First-principles data

Calculations on a neutral Pt vacancy in Nb6VPt (I4/mmm) (32-atom cell, from the pure elements) with GAM (remark: doubtful: it includes the strain energy of another functional's geometry) yield a formation energy E_f of 4.84 eV.
Calculations on Ag2BaGeS4(100) surface (I222) (slab thickness = 10.0 Å) with rSCAN (remark: doubtful: a label or description may not fit the structure that was computed) yield an ionization energy of 5.47 eV.
Calculations on Ni4Pt3Fe(010) surface (Immm) (slab thickness = 3.7 Å) with PBEsol+SOC yield a work function φ of 5.27 eV.
With HSEsol, we obtain for MgAs2O6(11-20) surface (P-31m) (slab thickness = 7.2 Å) an ionization energy of 8.88 eV.
With hybrid DFT (HSE06), we obtain for neutral interstitial S (S(i)) in SnZr4S8 (R-3m) (simulation box of 26 atoms) an average DOS within approximately ±0.4 eV of the Fermi level of 0.325 states/eV per atom.
With r2SCAN+D3(BJ), we obtain for ZnCd2MgSe4(11-20) surface (P3m1) (slab thickness = 10.5 Å) an electron affinity χ of 3.91 eV.
Calculations on O substituting for N (next to 1 Ti and 5 Zr) in Zr3TiN4 (P-1) (1 in 16) with DFT (PBEsol) yield a ΔE_sub of -1.54 eV.
Calculations on W2SiN (P2) with hybrid DFT (HSE06) yield an average DOS within approximately ±0.4 eV of the Fermi level of 0.281 states/eV per atom.
Calculations on As at the Sn position (As(Sn)) in Sn2AlLa9 (P4/mmm) (sublattice concentration 1/4) with r2SCAN+SOC yield a ΔE_sub of -0.34 eV.
With DFT (r2SCAN), we obtain for a slab cut parallel to the (11-20) plane of VTi2WC4 (roughly 8 angstroms thick) a calculated band gap Eg of 0.00 eV.
Calculations on H2MgHgO2F2 (Pm) with SevenNet-0+D3(BJ) (machine-learned potential) (remark: doubtful: the cell and its end members may not have kept one structure) yield a ΔE_mix vs. Pmn21 HMgOF and Pmn21 HHgOF of 24.22 meV/atom.
Calculations on a neutral O interstitial in Cu4In3AlO8 (C2/m) (32-atom cell, from the pure elements) with r2SCAN+D4 (remark: doubtful: it includes the strain energy of another functional's geometry) yield a formation energy E_f of -0.89 eV.
With hybrid DFT (HSE06), we obtain for the neutral Rb vacancy (V(Rb)) in AgRbCsSb (P2_1/m) (supercell size: 32 atoms, reference: pure elements) (remark: doubtful: it includes the strain energy of another functional's geometry) a formation energy E_f of 1.67 eV.
Calculations on AuAlTe2 (I-42d) with PET-OMat-S+D3(BJ) (machine-learned potential) yield a formation energy per atom of -0.20 eV per atom.
With r2SCAN+rVV10, we obtain for a neutral Se-on-Mo antisite defect (Se(Mo)) (next to 6 S) in V2Mo2S5Se3 (Pm) (simulation box of 24 atoms) an average DOS within approximately ±0.4 eV of the Fermi level of 0.443 states/eV per atom.
Calculations on Li at the Ge position (Li(Ge)) in rutile germanium dioxide (sublattice concentration 1/8) with DFT (r2SCAN) yield a total spin moment per cell of 3 μ_B and a largest local magnetic moment (spin contribution) of 0.372 μ_B.
Calculations on the neutral Hf vacancy (Vac(Hf)) in NbHfVC3 (P3m1) (simulation box of 24 atoms) with hybrid DFT (HSE06) yield an average DOS within approximately ±0.4 eV of the Fermi level of 0.269 states/eV per atom.
Calculations on the neutral Ga vacancy (V(Ga)) (site 1 of 4) in Ga4BAs5 (R3m) (supercell size: 40 atoms, reference: pure elements) with hybrid DFT (HSE06) (remark: doubtful: it includes the strain energy of another functional's geometry) yield a formation energy E_f of 3.52 eV.
Calculations on BiZr2Sc(001) surface (Cmcm) (slab thickness = 6.4 Å) with PET-OMAD-S (machine-learned potential) yield a surface formation energy of 1.37 J m-2.
Calculations on a neutral As vacancy (site 6 of 7) in InGa6As7 (R3m) (42-atom cell) with hybrid DFT (HSE06) yield a calculated maximum gap around the Fermi energy of 0.260 eV and a calculated energy separation between the highest filled and lowest empty states of 0.000 eV.
With DFT (r2SCAN), we obtain for a slab cut parallel to the (001) plane of CuPt2 (~11 Å thick, outermost Pt replaced by Pd) a calculated band gap Eg of 0.00 eV.
With hybrid DFT (HSE06), we obtain for a neutral O interstitial (O(i)) in RhLiCs2Cl6 (P-3m1) (simulation box of 30 atoms) a largest host-atom relaxation distance of 0.935 Å.
With r2SCAN+rVV10, we obtain for Zn3PdY3Ge2 (P31m) an average DOS within approximately ±0.4 eV of the Fermi level of 0.359 states/eV per atom.
Calculations on the (110) surface of HfTi3C2N2 (P4mm) (4.4 Å film) with r2SCAN+SOC yield a work function φ of 2.90 eV.
With DFT (LDA), we obtain for Sn substituting for Bi (site 2 of 2) in LaScBi2O6 (R3) (1 in 6) a total spin moment per cell of 1 μ_B and a largest local magnetic moment (spin contribution) of 0.327 μ_B.
With DFT (r2SCAN), we obtain for the neutral Ca vacancy (V(Ca)) in TiIn2CaO6 (R3) (simulation box of 40 atoms) a total spin moment per cell of 2 μ_B and a largest local magnetic moment (spin contribution) of 0.371 μ_B.
Calculations on KLi2VO4 (I-42m) with hybrid DFT (HSE06) yield a length of lattice vector a of 5.306 Å, a density of 2.766 g/cc, an average nearest-neighbor distance ⟨dNN⟩ of 1.913 Å and an average distance from Li to its 4 nearest neighbors of 2.092 Å.
With DFT (PBEsol), we obtain for the (110) surface of MnFe2Ni (P4mm) (6.9 Å film) (remark: doubtful) a surface formation energy of 3.01 J m-2.
With DFT (r2SCAN), we obtain for Mg3La4 (Cmmm) a length of lattice vector a of 6.165 Å, a lattice parameter b of 10.74 Å and a length of lattice vector c of 6.777 Å.
Calculations on RuSr2BaSb2O6 (P3m1) with DFT (PBEsol) (remark: doubtful: the cell and its end members may not have kept one structure) yield a ΔE_mix vs. P-3m1 Ba3RuSb2O6 and P-3m1 Sr3RuSb2O6 of 0.932 meV/atom.
Calculations on a slab cut parallel to the (110) plane of GaIr2W (roughly 10 angstroms thick) with DFT (r2SCAN) yield an average DOS within approximately ±0.2 eV of the Fermi level of 0.581 states/eV per atom.
Calculations on Ca at the Mg position (Ca(Mg)) in Sn2YMg (P4/mmm) (sublattice concentration 1/8) with DFT (PBEsol) yield an average DOS within approximately ±0.4 eV of the Fermi level of 0.497 states/eV per atom.